First-principles data

According to HSE06 on r2SCAN geometries, an O atom (bonded to 1 In, 1 Ga and 2 Zn at 1.91 to 2.15 Å) (the lower in coupling of 2 such) in amorphous indium gallium zinc oxide with an atomic ratio of In:Ga:Zn = 1:1:2 (defect-free, quenched sample 4) (remark: such values missed their lab check; a learned potential made the glass) has a ¹⁷O quadrupole coupling constant (C_Q) of -3.18 MHz.
According to r2SCAN+rVV10, w-GaN:In with In at 41.7% of cation sites (stress-free, one quasi-random Ga28In20N48 cell, single domain) has a frozen-ion piezoelectric stress coefficient e33 of -0.84 C/m², an internal-relaxation part of the piezoelectric stress coefficient e33 of 1.86 C/m² and a C33 (clamped-ion) of 391 GPa.